Simulation summary

bare TiN(100), full inhibitor layer of butyltrihydroxysilane (bound by Si(nBu)(OH)3 → SiC4H11O3* + ½ H2), 1.78 nm² cell, 5.6 molecules per nm²
functional: r2SCAN+rVV10
remark: its electronic state is in doubt
mean length of the O-Ti bonds to the surface: 2.04 Å
mean Bader charge of a molecule's largest adsorbed fragment: -0.67 e
change in the cell's dipole moment from the uninhibited surface (positive if its positive end points outward): -0.94 e Å